[HSE06 on r²SCAN geometries] a-InGaZnO4, Ga atom (neighbours O at 1.85, 1.85 and 1.88 Å; nearest metal Zn at 2.69 Å; 1.95 Å from the defect) with the most spin in its sphere at an O vacancy (charge +1; the missing O was bonded to 1 In, 1 Ga and 1 Zn; nearest metals Zn at 1.9 Å, Ga at 2.0 Å, In at 2.6 Å, Ga at 2.6 Å and In at 2.9 Å) (remark: a learned potential made the glass; it may ionize in a larger cell; this form is never the stable one in HSE06): s-channel spin population in the atom's projector augmented-wave sphere = 0.111 electrons, p spin population ρ_p inside the atom's PAW sphere = 0.118 electrons, l = 2 spin population in the atom's PAW augmentation sphere = 0.010 electrons
[PBEsol on r²SCAN geometries] TaN (P-6m2), dissolved W, rich limits set by the pure elements or spontaneous vacancies, ignoring other compounds (remark: the same calculation in r2SCAN missed its lab check): activation energy for Ta-vacancy-mediated diffusion at equilibrium under Ta-rich conditions, referenced to the most stable site = 7.34 eV, equilibrium activation energy Q for diffusion via Ta vacancies in the N-rich limit, measured from its lowest-energy site = 4.67 eV
[transition-state theory on r²SCAN+rVV10 (no better than guessing on published processes)] bare C54-TiSi2(001) versus amorphous HfO2 with 6.7 OH per nm², initial uptake of tetrakis(dimethylamido)hafnium after the inhibitor acetylacetone (enol) (100 Pa; a layer with a one-molecule gap in each cell wherever it stays), precursor at 10 Pa (remark: this method missed its lab check on sticking probabilities; first steps on ideal surfaces, not a film's selectivity; one patch of a glass that a learned potential made; the limits are for a further step that takes 1 s or no time; the slab has a lower form; this approach missed its lab check on selectivity; uptake on HfO2 is rough; uptake on TiSi2(001) may be too low): lower bound of log10 of the TiSi2(001)-to-HfO2 uptake-rate ratio at 150 °C = 7.3, upper bound of the log10 uptake-rate ratio of TiSi2(001) to HfO2 at 150 °C = 18.0
[rev-vdW-DF2//PBE0-D3(BJ)] gas-phase reaction SiBr3I → SiBr3 + I: molar enthalpy of reaction at 298 K = 266.8 kJ/mol
[optB88-vdW//r²SCAN+rVV10] a-SiO2 (4.1 OH/nm²), reaction [C8H10O2Si]H* + RuO4 → [C8H10O2Si]ORuO2(OH)* at a full inhibitor layer of trimethoxy(phenyl)silane (bound by SiPh(OMe)3 + H* → SiC8H11O2* + CH4O; 2.1 per nm²), less one molecule per cell,, slab cell with a surface area of 1.45 nm² (remark: not checked against measurements; a lower path may exist; one patch of a glass that a learned potential made; the reference layer relaxed to a lower form; the slab has a lower form): energy of the transition state with respect to the separated reactants = 0.45 eV, surface reaction barrier starting from the adsorbed state = 1.12 eV
[r2SCAN] Σ53 (720)[001] symmetric tilt grain boundary in fcc Cu: distance from the center of the largest interstitial hole to the nearest nucleus = 2.04 Å
[r²SCAN+rVV10] unsupported 6-cation-layer HfO2 (001) slab cleaved from the tetragonal P42/nmc phase, planes indexed using lattice constants 3.6, 3.6, 5.2 Å, after adsorption of 1 HCl on each face of the 25 Å² cell (remark: not checked against measurements; the film left that phase as it relaxed, and what it became depends on the search; sensitive to the arrangement of H): mean d(M–O_4c) on the lower-E_vac face = 2.19 Å, ⟨q_Bader⟩ of O bound to 4 cations at the lower-E_vac surface = -1.35 e, average cation–OH bond length for OH coordinated to 2 cations on the lower-vacuum-level face = 2.11 Å, average Bader charge of OH bonded to 2 cations on the surface with the lower vacuum level = -0.66 e
[RPBE//r²SCAN+rVV10] H-terminated Si(100)-(2×1) (one H per dimer atom), etch step (*Si)2(*SiH)CF + HF(g) → (*Si)(*SiH)CHF + *SiF (HF breaking the C-Si back bond; C in place of the reacting Si atom), 1.18 nm² slab model (remark: r2SCAN+rVV10 missed its lab check on barriers): E_act (adsorbed reactants → TS) = 1.72 eV, energy of the transition state with respect to the infinitely separated reactants = 1.67 eV, E_a,rev = 2.04 eV